First-principles data

| Crystal | Symmetry | System | Functional | Calculated band gap [eV] |
|---|---|---|---|---|
| TaTi3Co12 | Immm | at 4.5 GPa | GGA-PBEsol | 0.00 |